Computed values

(110) NaKRbSb surface (F-43m), film thickness 11.5 Å
functional: MS2
computed band gap: 0.64 eV

Rb2RuCl5Br (I4mm), (100) surface, 10.6 Å film
functional: r2SCAN
electron affinity (EA): 5.85 eV

(10-10) RhKSe2 surface (P-3m1), film thickness 6.6 Å
functional: GW (G₀W₀@PBEsol)
computed lowest direct bandgap: 1.141 eV

Hf4RhIn (P4/mmm), (110) surface, 9.1 Å film
functional: PBEsol
WF: 4.11 eV

InAlBP3 (Pmn21), (100) surface, 11.1 Å film
functional: LDA
electron affinity (EA): 4.39 eV

GaZr2Hf2Si (C2)
functional: HSE06
density of states within about 0.4 eV of the Fermi energy: 0.574 states/eV per atom
Hill-averaged shear modulus GH: 90.89 GPa
E_Hill: 220.8 GPa
highest phonon frequency at q = 0 for the cell used in the calculation: 309.5 1/cm
excess enthalpy over a mechanical mixture of I422 Zr4GaSi and I422 Hf4GaSi: 1.218 meV/atom
isotropic Poisson ratio (VRH): 0.215

AlGa2Ni2, film, in (11-20) orientation,, thickness ≈ 8 Å, indices referred to the ordered cell, In substituted for the outermost Al
functional: HSE06
WF: 4.57 eV

InZn2La2 (P4/mbm)
functional: PBEsol
density of states within about 0.2 eV of the Fermi energy: 0.858 states/eV per atom

ScAuAl (P-62c), Zn substituting for Au (next to 6 Al and 3 Sc), 1 in 12
functional: vdW-DF3-opt2
density of states within about 0.4 eV of the Fermi energy: 0.426 states/eV per atom

TiTaWRu (P4mm), Hf substituting for Ti, 1 in 8
functional: optB86b-vdW
density of states within about 0.4 eV of the Fermi energy: 0.587 states/eV per atom

AlSe (P63mc), 2D slab, 1-layer
functional: PET-MAD-S 1.6+D3(BJ) (machine-learned potential)
cleavage energy: 0.26 J/m2

SnZrMg, film, in (001) orientation,, thickness ≈ 8 Å, indices referred to the ordered cell, Ge substituted for the outermost Sn
functional: LDA
density of states within about 0.2 eV of the Fermi energy: 1.132 states/eV per atom

PdNi4S8 (F-43m), (001) surface, 9.4 Å film
functional: WC
WF: 5.33 eV

Zr4BTe4 (C2/m), P substituting for Te (4-fold site), 1 in 12
functional: optPBE-vdW
density of states within about 0.4 eV of the Fermi energy: 0.396 states/eV per atom

PdK2F3Cl (Amm2), Pd-site Ag, 1-in-4 replacement
functional: HSE06
computed maximum gap around the Fermi energy: 2.202 eV
computed energy separation between the highest filled and lowest empty states: 2.202 eV
cell spin magnetic moment: 1 μB
largest atomic spin magnetic moment: 0.537 μB

(010) Al4PAsSb2 surface (Cm), film thickness 4.1 Å
functional: PBEsol
computed band gap: 1.61 eV

TiAg2K2S4 (C222), neutral O interstitial defect, supercell size: 36 atoms
functional: DD-RSH-CAM
computed maximum gap around the Fermi energy: 3.395 eV
computed energy separation between the highest filled and lowest empty states: 3.395 eV

(110) GaNiPdSc surface (F-43m), film thickness 4.3 Å
functional: HSE06
remark: doubtful: it includes the strain energy of another functional's geometry
surface formation energy: 1.23 J/m2

Hf2Au3 (P4/nmm), (101) surface, 10.2 Å film
functional: PBEsol
WF: 3.99 eV

(110) Pt8V surface (I4/mmm), film thickness 17.6 Å
functional: r2SCAN
computed band gap: 0.00 eV

Cd3Mg3Se5Te (P3m1), Se-site As (site 5 of 5), 1-in-20 replacement
functional: r2SCAN
largest atomic spin magnetic moment: 0.313 μB

MgCd4Zn3S8 (Pm), Hg substituting for Cd (site 3 of 4), 1 in 8
functional: PBEsol
energy of substitution: 0.92 eV

(11-20) ordered Mg0.8Zn0.2Se surface (R3m), film thickness 8.3 Å
functional: N12-SX
electron affinity (EA): 2.94 eV

Ga2Pd3Ba (P6/mmm), neutral Ba vacancy, supercell size: 36 atoms
functional: r2SCAN
density of states within about 0.4 eV of the Fermi energy: 0.296 states/eV per atom

NbCs3O8 (I-42m), neutral F interstitial defect, relative to the pure elements, supercell of 24 atoms
functional: SevenNet-l3i5 (machine-learned potential)
formation energy: -2.05 eV

Sn2GaLa6, film, in (10-10) orientation,, thickness ≈ 7 Å, indices referred to the ordered cell, Sc substituted for the outermost La
functional: r2SCAN
density of states within about 0.2 eV of the Fermi energy: 1.042 states/eV per atom

(110) HgSr2AsSb surface (Cmc21), film thickness 8.8 Å
functional: HSE06
computed lowest direct bandgap: 1.051 eV

Rh3ScC (Pm-3m), neutral O interstitial defect, supercell size: 35 atoms
functional: r2SCAN
maximum atomic displacement in the host lattice: 0.341 Å

(100) SnZn2SiAs4 surface (I-42m), film thickness 5.7 Å
functional: HSE06
valence band maximum below the vacuum level: 5.63 eV

CdPbSrO2Cl2 (Cm), Cl-site Se (next to 2 Cd and 2 Sr), 1-in-8 replacement
functional: r²SCAN+rVV10
energy of substitution: 2.75 eV

AlBiB2O6 (C2)
functional: PBEsol
conduction-band effective mass: 0.85 m0

Ti6MoCo5 (Cmmm), (010) surface, 6.3 Å film
functional: vdW-DF-C09
remark: doubtful
density of states within about 0.2 eV of the Fermi energy: 0.762 states/eV per atom